{"compound": "orthorhombic copper germanium selenide", "space_group": "Imm2, no. 44", "system": "phosphorus-for-selenium substitution (P_Se) (next to 3 Cu and 1 Ge), 1 in every 15 substituted", "method": "DFT-PBEsol", "remark": "doubtful: it relaxed to a cell whose proportions differ from the given one's by over 8%", "substitution energy E_sub [eV]": 0.5}
{"compound": "Mn1 Pt1 Te4", "space_group": "P2/m, no. 10", "method": "DFT-PBEsol", "density of states N(E) averaged over approximately E_F ± 0.4 eV [states/eV per atom]": 0.548, "spin polarization around the Fermi energy [%]": -33.46, "maximum spin magnetic moment on a single atom [Bohr magnetons]": 2.496}
{"compound": "niobium", "system": "antimony on a lattice site (Sb_Nb), 1 in every 54 substituted", "method": "DFT-r2SCAN", "remark": "doubtful", "substitution energy E_sub [eV]": -1.0}
{"compound": "Ge2 Ni3 Si1 Ti3", "space_group": "P-62m, no. 189", "method": "DFT-PBEsol", "density of states N(E) averaged over approximately E_F ± 0.2 eV [states/eV per atom]": 0.682, "Voigt–Reuss–Hill shear modulus [GPa]": 95.36, "Young's modulus E in the Hill approximation [GPa]": 243.1, "stiffness matrix element C11 [GPa]": 289.7, "stiffness matrix element C12 [GPa]": 115.9, "stiffness matrix element C13 [GPa]": 134.6}